Calculated properties

When Y2NiN2 (I4/mmm) is calculated with r²SCAN+rVV10, the E_form is -1.54 eV per atom.

When KCrS2 (P-3m1) is calculated with HSE06, the E_form is -1.17 eV per atom.

When Co2NiAu6Ga6 (R3) is calculated with HSE06 (remark: doubtful: it includes the strain energy of another functional's geometry), the E_form is 0.02 eV per atom.

When Ca2Sr6NiPd (Amm2) is calculated with LDA, the E_form is -0.12 eV per atom.

We ran r2SCAN on Ca2Ir4InGe3 (P-4m2) and found that its E_form is -0.62 eV per atom.

We ran SevenNet-l3i5+D3(BJ) (machine-learned potential) on AlMg2SbO6 (R3) and found that its E_form is -2.46 eV per atom.

We ran HSE06 on NiPdAuZn3 (I4/mmm) and found that its E_form is -0.40 eV per atom.

When Ni3Ti-type TiPt3 is calculated with HSE06 (remark: doubtful: it includes the strain energy of another functional's geometry), the E_form is -1.01 eV per atom.

When Al3GaSb4O16 (C2) is calculated with SevenNet-l3i5 (machine-learned potential), the E_form is -1.93 eV per atom.

When Fe5Co3B8 (Cm) is calculated with r2SCAN (remark: doubtful: it includes the strain energy of another functional's geometry), the E_form is -0.22 eV per atom.

We ran rVV10 on ZrCoZn (P-62m) (remark: doubtful: it includes the strain energy of another functional's geometry) and found that its E_form is -0.31 eV per atom.

When Au6In2BiSb3 (Pm) is calculated with GAM (remark: doubtful: it includes the strain energy of another functional's geometry), the E_form is 0.10 eV per atom.

We ran r2SCAN on Cd2HgSSe2 (Cmc21) and found that its E_form is -0.59 eV per atom.

When Ru2RhAl3 (P4/mmm) is calculated with r²SCAN+D3(BJ), the E_form is -0.90 eV per atom.

We ran LDA on HfTi2Mn8Zn (P3m1) (remark: doubtful: it includes the strain energy of another functional's geometry) and found that its E_form is -0.23 eV per atom.

We ran r2SCAN on Ni6TiSi3Ge (Amm2) and found that its E_form is -0.53 eV per atom.